- Ti₅VC₃N₃ (space group Pm), neutral Va_Ti center (next to 1 C and 5 N), 24-atom cell: LDA near-Fermi-level density of states (DOS, window half-width ≈ 0.4 eV) 0.302 states/eV per atom
- Ti₃AlC (titanium aluminum carbide) (space group Pm-3m), Pb_Al center, 1 in 8: LDA near-Fermi-level density of states (DOS, window half-width ≈ 0.4 eV) 0.738 states/eV per atom
- intermetallic Nb₂Pt₉Au (space group P4/mmm), neutral v_Nb center, 24-atom cell: HSE06 near-Fermi-level density of states (DOS, window half-width ≈ 0.4 eV) 0.593 states/eV per atom
- alpha-Ti, Sr_Ti center, 5.56% Sr: r²SCAN near-Fermi-level density of states (DOS, window half-width ≈ 0.4 eV) 1.192 states/eV per atom